{"compound": "Dy5Se7", "space_group": "C2/m", "method": "r²SCAN+rVV10", "formation enthalpy [eV per atom]": -2.19}
{"compound": "SmBi3O4Cl4", "space_group": "P4mm", "method": "HSE06", "formation enthalpy [eV per atom]": -1.74}
{"compound": "AgHg₂InTe₄", "space_group": "I-42m, tetragonal", "method": "r²SCAN", "formation enthalpy [eV per atom]": -0.29}
{"compound": "GaLi₂Zn₃", "space_group": "R-3m, rhombohedral", "method": "r²SCAN", "formation enthalpy [eV per atom]": -0.20}
{"compound": "YZr4N5", "space_group": "Immm", "method": "r²SCAN", "formation enthalpy [eV per atom]": -1.93}
{"compound": "ordered In₀.₅Al₀.₅Se", "space_group": "I4/mcm, tetragonal", "method": "r²SCAN+rVV10", "formation enthalpy [eV per atom]": -0.78}
{"compound": "S₄SnZn₂", "space_group": "I-4, tetragonal", "method": "r²SCAN+rVV10", "formation enthalpy [eV per atom]": -0.73}
{"compound": "CdCsLaS₃", "space_group": "Cmcm, orthorhombic", "method": "HSE06", "formation enthalpy [eV per atom]": -1.64}
{"compound": "Y17Zr6TiO36", "space_group": "P1", "method": "r²SCANh", "formation enthalpy [eV per atom]": -3.69}
{"compound": "BiCsTe₂", "space_group": "R-3m, rhombohedral", "method": "r²SCAN+rVV10", "formation enthalpy [eV per atom]": -0.74}
{"compound": "CaGeN2", "space_group": "I-42d", "method": "r²SCAN+rVV10", "formation enthalpy [eV per atom]": -0.87}
{"compound": "LiCo2P5O15", "space_group": "Pc", "method": "r²SCAN+U", "formation enthalpy [eV per atom]": -2.28}
{"compound": "GeTe₆V", "space_group": "C2/m, monoclinic", "method": "r²SCAN+rVV10", "formation enthalpy [eV per atom]": -0.19}
{"compound": "Ge₃Pt₅Rb", "space_group": "Cmcm, orthorhombic", "method": "r²SCAN", "formation enthalpy [eV per atom]": -0.45}
{"compound": "BiMg₃₂Nb₁₅O₇₂", "space_group": "P3, trigonal", "method": "r²SCAN", "formation enthalpy [eV per atom]": -2.94}
{"compound": "alpha-zinc diphosphide", "space_group": "P4₃2₁2, tetragonal", "method": "HSE06", "formation enthalpy [eV per atom]": -0.33, "lab value": "formation enthalpy = -101.7 kJ/mol, or -0.3513 eV/atom (tetragonal, 298 K)"}